DFT results

beta-trisilicon tetranitride (P63/m), O in an interstitial position paired with Si-site P (O_i–P_Si), charge 0, spin 1/2, about Cs symmetry, nucleus: N with 3 Si at 1.74 to 1.75 Å, 2.8 Å from the atom with the most spin, mean of 2 alike
functional: r2SCAN on HSE06 geometries
CQ(¹⁴N): -1.79 MHz
Voronoi atomic spin population ρ: 0.071 electrons

gallium mononitride, F in an interstitial position paired with F in an interstitial position (F_i–F_i), charge -1, spin 1/2, about Cs symmetry, nucleus: N with 4 Ga at 1.92 to 1.97 Å, 2.76 Å from the atom with the most spin
functional: r2SCAN on HSE06 geometries
CQ(¹⁴N): -0.65 MHz
Voronoi atomic spin population ρ: 0.016 electrons

sinoite (disilicon dinitride oxide), Si-site Cu (Cu_Si), charge -1, spin 1, about C1 symmetry, nucleus: N with 2 Si at 1.68 to 1.69 Å and 1 Cu at 1.91 Å, 1.91 Å from the atom with the most spin
functional: r2SCAN on HSE06 geometries
CQ(¹⁴N): -2.60 MHz
Voronoi atomic spin population ρ: 0.229 electrons

aluminium nitride, nitrogen–aluminum divacancy (V_N–V_Al), charge +1, spin 1/2, about C1 symmetry, nucleus: N with 4 Al at 1.88 to 1.90 Å, 2.91 Å from the atom with the most spin, the higher in isotropic coupling's size of 2 such
functional: r2SCAN on HSE06 geometries
CQ(¹⁴N): 0.08 MHz
Voronoi atomic spin population ρ: 0.034 electrons